We ran DFT (r2SCAN) on Ni2Al3 (space group P-3m1) (keeping the Pt2Al3 lattice) (remark: without LO-TO splitting) and found that its highest optical phonon frequency at Γ is 279 1/cm.
When InGaPAs (space group R3m) is calculated with DFT (PBEsol) (remark: without LO-TO splitting), the highest optical phonon frequency at Γ is 315 1/cm.
When InCuAl2O4 (space group P-6m2) is calculated with PET-OMAD-S (machine-learned potential) (remark: without LO-TO splitting), the highest optical phonon frequency at Γ is 767 1/cm.
We ran PBE+D3(BJ) on SnZrS2Se2 (space group P2/m) (remark: without LO-TO splitting) and found that its highest optical phonon frequency at Γ is 309 1/cm.
When Al3InP4 (space group P-43m) is calculated with DFT (PBEsol) (remark: without LO-TO splitting), the highest optical phonon frequency at Γ is 423 1/cm.
We ran SevenNet-0 (machine-learned potential) on LiBiTi2O6 (space group Pmm2) (remark: without LO-TO splitting) and found that its highest optical phonon frequency at Γ is 762 1/cm.
When PF4Br (space group P4/nmm) is calculated with PET-MAD-S 1.6 (machine-learned potential) (remark: without LO-TO splitting), the highest optical phonon frequency at Γ is 1130 1/cm.
We ran PBE+D3(BJ) on Al2SbAs (space group P3m1) (remark: without LO-TO splitting) and found that its highest optical phonon frequency at Γ is 360 1/cm.